DFT results

formula  system  functional  remark  result
gas-phase reaction Hf(OtBu)4 + NH3 → Hf(NH2)(OtBu)3 + tBuOH  -  transition-state theory on ωB97M(2)//PBE0-D3(BJ)  not checked against measurements; the saddle lies below the separated products; the barrier from the reactants' complex may be much higher  log10 of the effective first-order rate constant in s⁻¹ for 100 Pa of coreactant at 200 °C -4.5; log10 of the effective first-order rate constant in s⁻¹ for 100 Pa of coreactant at 300 °C -3.8; log10 of the effective first-order rate constant in s⁻¹ for 100 Pa of coreactant at 400 °C -3.3
gas-phase reaction Ti(OtBu)4 + H2O → Ti(OH)(OtBu)3 + tBuOH  -  transition-state theory on r2SCAN-D4//PBE0-D3(BJ)  not checked against measurements; the saddle lies below the separated products; the barrier from the reactants' complex may be much higher  log10 of the effective first-order rate constant in s⁻¹ for 100 Pa of coreactant at 200 °C -0.7; log10 of the effective first-order rate constant in s⁻¹ for 100 Pa of coreactant at 300 °C -0.4; log10 of the effective first-order rate constant in s⁻¹ for 100 Pa of coreactant at 400 °C -0.1
gas-phase reaction Ir(MeCp)(C2H4)2 + NH3 → Ir(NH2)(C2H4)2 + MeCpH  -  transition-state theory on ωB97M(2)//PBE0-D3(BJ)  not checked against measurements; the saddle lies below the separated products; the barrier from the reactants' complex may be much higher  log10 of the effective first-order rate constant in s⁻¹ for 100 Pa of coreactant at 200 °C -18.3; log10 of the effective first-order rate constant in s⁻¹ for 100 Pa of coreactant at 300 °C -13.9; log10 of the effective first-order rate constant in s⁻¹ for 100 Pa of coreactant at 400 °C -11.6
gas-phase reaction SeBr2 + H2O → SeBr(OH) + HBr  -  transition-state theory on ωB97M(2)//PBE0-D3(BJ)  not checked against measurements; the barrier from the reactants' complex may be much higher  log10 of the effective first-order rate constant in s⁻¹ for 100 Pa of coreactant at 200 °C -8.3; log10 of the effective first-order rate constant in s⁻¹ for 100 Pa of coreactant at 300 °C -6.4; log10 of the effective first-order rate constant in s⁻¹ for 100 Pa of coreactant at 400 °C -5.1
the gas-phase reaction Sc(OEt)3 + NH3 → Sc(NH2)(OEt)2 + EtOH  -  transition-state theory on CCSD(T)//PBE0-D3(BJ)  not checked against measurements; the saddle lies below the separated products; the reactants first form a complex; the barrier from the reactants' complex may be much higher  log10 of the effective first-order rate constant in s⁻¹ for 100 Pa of coreactant at 200 °C -1.7; log10 of the effective first-order rate constant in s⁻¹ for 100 Pa of coreactant at 300 °C -0.1; log10 of the effective first-order rate constant in s⁻¹ for 100 Pa of coreactant at 400 °C 1.0
gas-phase reaction Ir(acac)3 + HF → IrF(acac)2 + Hacac  acac: acetylacetonato  transition-state theory on ωB97M(2)//PBE0-D3(BJ)  not checked against measurements; the saddle lies below the separated products; the barrier from the reactants' complex may be much higher  log10 of the effective first-order rate constant in s⁻¹ for 100 Pa of coreactant at 200 °C -9.9; log10 of the effective first-order rate constant in s⁻¹ for 100 Pa of coreactant at 300 °C -7.6; log10 of the effective first-order rate constant in s⁻¹ for 100 Pa of coreactant at 400 °C -6.0
gas-phase reaction Y(EtCp)3 + NH3 → Y(EtCp)2(NH2) + EtCpH  -  transition-state theory on PBE0-D3(BJ)  not checked against measurements; the saddle lies below the separated products; the barrier from the reactants' complex may be much higher  log10 of the effective first-order rate constant in s⁻¹ for 100 Pa of coreactant at 200 °C -3.6; log10 of the effective first-order rate constant in s⁻¹ for 100 Pa of coreactant at 300 °C -2.6; log10 of the effective first-order rate constant in s⁻¹ for 100 Pa of coreactant at 400 °C -1.9
gas-phase reaction SiH2Cl2 + NH3 → SiHCl2(NH2) + H2  -  transition-state theory on CCSD(T)//PBE0-D3(BJ)  not checked against measurements; the barrier from the reactants' complex may be much higher  log10 of the effective first-order rate constant in s⁻¹ for 100 Pa of coreactant at 200 °C -14.6; log10 of the effective first-order rate constant in s⁻¹ for 100 Pa of coreactant at 300 °C -11.5; log10 of the effective first-order rate constant in s⁻¹ for 100 Pa of coreactant at 400 °C -9.3
gas-phase reaction NiBr2 + H2 → NiHBr + HBr  -  transition-state theory on PBE0-D3(BJ)  not checked against measurements; the saddle lies below the separated products; oxidative addition wasn't searched  log10 of the effective first-order rate constant in s⁻¹ for 100 Pa of coreactant at 200 °C -7.3; log10 of the effective first-order rate constant in s⁻¹ for 100 Pa of coreactant at 300 °C -4.5; log10 of the effective first-order rate constant in s⁻¹ for 100 Pa of coreactant at 400 °C -2.9
gas-phase reaction HfBr4 + HF → HfFBr3 + HBr  -  transition-state theory on CCSD(T)//PBE0-D3(BJ)  not checked against measurements; the barrier from the reactants' complex may be much higher  log10 of the effective first-order rate constant in s⁻¹ for 100 Pa of coreactant at 200 °C 2.3; log10 of the effective first-order rate constant in s⁻¹ for 100 Pa of coreactant at 300 °C 2.6; log10 of the effective first-order rate constant in s⁻¹ for 100 Pa of coreactant at 400 °C 2.7
the gas-phase reaction SiHMe(OEt)2 + NH3 → SiH(NH2)(OEt)2 + CH4  -  transition-state theory on ωB97M-V//PBE0-D3(BJ)  not checked against measurements; the barrier from the reactants' complex may be much higher  log10 of the effective first-order rate constant in s⁻¹ for 100 Pa of coreactant at 200 °C -20.6; log10 of the effective first-order rate constant in s⁻¹ for 100 Pa of coreactant at 300 °C -16.8; log10 of the effective first-order rate constant in s⁻¹ for 100 Pa of coreactant at 400 °C -14.0
gas-phase reaction Ru(EtCp)(dmpd) + H2O → Ru(EtCp)(OH) + Hdmpd  dmpd: 2,4-dimethylpentadienyl  transition-state theory on CCSD(T)//PBE0-D3(BJ)  not checked against measurements; the saddle lies below the separated products; the barrier from the reactants' complex may be much higher  log10 of the effective first-order rate constant in s⁻¹ for 100 Pa of coreactant at 200 °C -11.6; log10 of the effective first-order rate constant in s⁻¹ for 100 Pa of coreactant at 300 °C -7.8; log10 of the effective first-order rate constant in s⁻¹ for 100 Pa of coreactant at 400 °C -6.0
gas-phase reaction AlMe2(OiPr) + HF → AlMe2F + iPrOH  -  transition-state theory on ωB97M-V//PBE0-D3(BJ)  not checked against measurements; the reactants first form a complex; the barrier from the reactants' complex may be much higher  log10 of the effective first-order rate constant in s⁻¹ for 100 Pa of coreactant at 200 °C 6.9; log10 of the effective first-order rate constant in s⁻¹ for 100 Pa of coreactant at 300 °C 6.2; log10 of the effective first-order rate constant in s⁻¹ for 100 Pa of coreactant at 400 °C 5.7
gas-phase reaction W(NtBu)2(NMe2)2 + NH3 → W(NtBu)2(NH2)(NMe2) + HNMe2  -  transition-state theory on PBE0-D3(BJ)  not checked against measurements; the barrier from the reactants' complex may be much higher  log10 of the effective first-order rate constant in s⁻¹ for 100 Pa of coreactant at 200 °C -3.4; log10 of the effective first-order rate constant in s⁻¹ for 100 Pa of coreactant at 300 °C -2.5; log10 of the effective first-order rate constant in s⁻¹ for 100 Pa of coreactant at 400 °C -1.9
the gas-phase reaction RhCp(cod) + NH3 → Rh(NH2)(cod) + CpH  cod: 1,5-cyclooctadiene  transition-state theory on CCSD(T)//PBE0-D3(BJ)  not checked against measurements; the saddle lies below the separated products; the barrier from the reactants' complex may be much higher  log10 of the effective first-order rate constant in s⁻¹ for 100 Pa of coreactant at 200 °C -15.8; log10 of the effective first-order rate constant in s⁻¹ for 100 Pa of coreactant at 300 °C -12.7; log10 of the effective first-order rate constant in s⁻¹ for 100 Pa of coreactant at 400 °C -10.4
gas-phase reaction FeCp2 + H2O → FeCp(OH) + CpH  -  transition-state theory on r2SCAN-D4//PBE0-D3(BJ)  not checked against measurements; the products need a change of spin; the barrier from the reactants' complex may be much higher  log10 of the effective first-order rate constant in s⁻¹ for 100 Pa of coreactant at 200 °C -15.5; log10 of the effective first-order rate constant in s⁻¹ for 100 Pa of coreactant at 300 °C -12.0; log10 of the effective first-order rate constant in s⁻¹ for 100 Pa of coreactant at 400 °C -9.5
gas-phase reaction Mn(EtCp)2 + H2O → Mn(EtCp)(OH) + EtCpH  -  transition-state theory on ωB97M-V//PBE0-D3(BJ)  not checked against measurements; a ground state's spin is unsure; the products need a change of spin; the barrier from the reactants' complex may be much higher  log10 of the effective first-order rate constant in s⁻¹ for 100 Pa of coreactant at 200 °C -14.6; log10 of the effective first-order rate constant in s⁻¹ for 100 Pa of coreactant at 300 °C -11.5; log10 of the effective first-order rate constant in s⁻¹ for 100 Pa of coreactant at 400 °C -9.4
gas-phase reaction SiH3(NiPr2) + HF → SiH3F + HNiPr2  -  transition-state theory on PBE0-D3(BJ)  not checked against measurements; the barrier from the reactants' complex may be much higher  log10 of the effective first-order rate constant in s⁻¹ for 100 Pa of coreactant at 200 °C 1.1; log10 of the effective first-order rate constant in s⁻¹ for 100 Pa of coreactant at 300 °C 1.2; log10 of the effective first-order rate constant in s⁻¹ for 100 Pa of coreactant at 400 °C 1.3
the gas-phase reaction TaBr5 + NH3 → TaBr4(NH2) + HBr  -  transition-state theory on ωB97M(2)//PBE0-D3(BJ)  not checked against measurements; the barrier from the reactants' complex may be much higher  log10 of the effective first-order rate constant in s⁻¹ for 100 Pa of coreactant at 200 °C -1.4; log10 of the effective first-order rate constant in s⁻¹ for 100 Pa of coreactant at 300 °C -0.7; log10 of the effective first-order rate constant in s⁻¹ for 100 Pa of coreactant at 400 °C -0.3
gas-phase reaction WF6 + H2O → WF5(OH) + HF  -  transition-state theory on CCSD(T)//PBE0-D3(BJ)  not checked against measurements; the barrier from the reactants' complex may be much higher  log10 of the effective first-order rate constant in s⁻¹ for 100 Pa of coreactant at 200 °C -6.2; log10 of the effective first-order rate constant in s⁻¹ for 100 Pa of coreactant at 300 °C -4.6; log10 of the effective first-order rate constant in s⁻¹ for 100 Pa of coreactant at 400 °C -3.5
gas-phase reaction InEt2(hmds) + NH3 → InEt2(NH2) + SiMe3(NHSiMe3)  hmds: bis(trimethylsilyl)amido  transition-state theory on ωB97M(2)//PBE0-D3(BJ)  not checked against measurements; the saddle lies below the separated products; the barrier from the reactants' complex may be much higher  log10 of the effective first-order rate constant in s⁻¹ for 100 Pa of coreactant at 200 °C 0.8; log10 of the effective first-order rate constant in s⁻¹ for 100 Pa of coreactant at 300 °C 1.0; log10 of the effective first-order rate constant in s⁻¹ for 100 Pa of coreactant at 400 °C 1.2
gas-phase reaction P(OtBu)3 + NH3 → P(NH2)(OtBu)2 + tBuOH  -  transition-state theory on ωB97M(2)//PBE0-D3(BJ)  not checked against measurements; the barrier from the reactants' complex may be much higher  log10 of the effective first-order rate constant in s⁻¹ for 100 Pa of coreactant at 200 °C -15.5; log10 of the effective first-order rate constant in s⁻¹ for 100 Pa of coreactant at 300 °C -12.5; log10 of the effective first-order rate constant in s⁻¹ for 100 Pa of coreactant at 400 °C -10.3
gas-phase reaction Rh(thd)(cod) + H2 → RhH(cod) + Hthd  cod: 1,5-cyclooctadiene, thd: 2,2,6,6-tetramethyl-3,5-heptanedionato  transition-state theory on ωB97M-V//PBE0-D3(BJ)  not checked against measurements; the saddle lies below the separated products; oxidative addition wasn't searched  log10 of the effective first-order rate constant in s⁻¹ for 100 Pa of coreactant at 200 °C -8.4; log10 of the effective first-order rate constant in s⁻¹ for 100 Pa of coreactant at 300 °C -6.2; log10 of the effective first-order rate constant in s⁻¹ for 100 Pa of coreactant at 400 °C -4.7
gas-phase reaction SiH3(NMe2) + NH3 → SiH2(NH2)(NMe2) + H2  -  transition-state theory on ωB97M-V//PBE0-D3(BJ)  not checked against measurements; the barrier from the reactants' complex may be much higher  log10 of the effective first-order rate constant in s⁻¹ for 100 Pa of coreactant at 200 °C -14.4; log10 of the effective first-order rate constant in s⁻¹ for 100 Pa of coreactant at 300 °C -11.6; log10 of the effective first-order rate constant in s⁻¹ for 100 Pa of coreactant at 400 °C -9.5
gas-phase reaction Sc(OEt)3 + H2O → Sc(OH)(OEt)2 + EtOH  -  transition-state theory on r2SCAN-D4//PBE0-D3(BJ)  not checked against measurements; the saddle lies below the separated products; the reactants first form a complex; the barrier from the reactants' complex may be much higher; at the collision or kT/h limit  log10 of the effective first-order rate constant in s⁻¹ for 100 Pa of coreactant at 400 °C 6.9
the gas-phase reaction SiH2(NMe2)2 + HF → SiH2F(NMe2) + HNMe2  -  transition-state theory on ωB97M(2)//PBE0-D3(BJ)  not checked against measurements; the barrier from the reactants' complex may be much higher  log10 of the effective first-order rate constant in s⁻¹ for 100 Pa of coreactant at 200 °C 1.5; log10 of the effective first-order rate constant in s⁻¹ for 100 Pa of coreactant at 300 °C 1.6; log10 of the effective first-order rate constant in s⁻¹ for 100 Pa of coreactant at 400 °C 1.7
gas-phase reaction V(OtBu)4 + H2O → V(OH)(OtBu)3 + tBuOH  -  transition-state theory on ωB97M(2)//PBE0-D3(BJ)  not checked against measurements; the barrier from the reactants' complex may be much higher  log10 of the effective first-order rate constant in s⁻¹ for 100 Pa of coreactant at 200 °C -3.2; log10 of the effective first-order rate constant in s⁻¹ for 100 Pa of coreactant at 300 °C -2.3; log10 of the effective first-order rate constant in s⁻¹ for 100 Pa of coreactant at 400 °C -1.7
gas-phase reaction HfCp(NMe2)3 + H2O → HfCp(NMe2)2(OH) + HNMe2  -  transition-state theory on r2SCAN-D4//PBE0-D3(BJ)  not checked against measurements; the reactants first form a complex; the barrier from the reactants' complex may be much higher  log10 of the effective first-order rate constant in s⁻¹ for 100 Pa of coreactant at 200 °C 2.7; log10 of the effective first-order rate constant in s⁻¹ for 100 Pa of coreactant at 300 °C 2.5; log10 of the effective first-order rate constant in s⁻¹ for 100 Pa of coreactant at 400 °C 2.4
gas-phase reaction Si(NMe2)4 + NH3 → Si(NH2)(NMe2)3 + HNMe2  -  transition-state theory on CCSD(T)//PBE0-D3(BJ)  not checked against measurements; the barrier from the reactants' complex may be much higher  log10 of the effective first-order rate constant in s⁻¹ for 100 Pa of coreactant at 200 °C -15.3; log10 of the effective first-order rate constant in s⁻¹ for 100 Pa of coreactant at 300 °C -12.3; log10 of the effective first-order rate constant in s⁻¹ for 100 Pa of coreactant at 400 °C -10.1
gas-phase reaction NbCl5 + SiH4 → NbHCl4 + SiH3Cl  -  transition-state theory on ωB97M(2)//PBE0-D3(BJ)  not checked against measurements  log10 of the effective first-order rate constant in s⁻¹ for 100 Pa of coreactant at 200 °C -5.4; log10 of the effective first-order rate constant in s⁻¹ for 100 Pa of coreactant at 300 °C -3.9; log10 of the effective first-order rate constant in s⁻¹ for 100 Pa of coreactant at 400 °C -2.8
gas-phase reaction MoO2F2 + NH3 → MoO2F(NH2) + HF  -  transition-state theory on r2SCAN-D4//PBE0-D3(BJ)  not checked against measurements; the saddle lies below the separated products; the barrier from the reactants' complex may be much higher  log10 of the effective first-order rate constant in s⁻¹ for 100 Pa of coreactant at 200 °C -1.8; log10 of the effective first-order rate constant in s⁻¹ for 100 Pa of coreactant at 300 °C -1.0; log10 of the effective first-order rate constant in s⁻¹ for 100 Pa of coreactant at 400 °C -0.4
gas-phase reaction Cr(hfac)3 + H2O → Cr(OH)(hfac)2 + Hhfac  hfac: hexafluoroacetylacetonato  transition-state theory on ωB97M-V//PBE0-D3(BJ)  not checked against measurements; the saddle lies below the separated products; the barrier from the reactants' complex may be much higher  log10 of the effective first-order rate constant in s⁻¹ for 100 Pa of coreactant at 200 °C -7.8; log10 of the effective first-order rate constant in s⁻¹ for 100 Pa of coreactant at 300 °C -6.0; log10 of the effective first-order rate constant in s⁻¹ for 100 Pa of coreactant at 400 °C -4.6